First-principles data

Within transition-state theory on r²SCAN+rVV10, an isolated Au adatom at the A-type step (square microfacet) of Os(0001) (remark: this method missed its lab check on barriers) is found to have a single-path rate of adatom descent at the step via the hopping mechanism at 25 °C of 1e+10 s⁻¹ and a single-path rate of adatom descent at the step via the hopping mechanism at 100 °C of 2.6e+10 s⁻¹.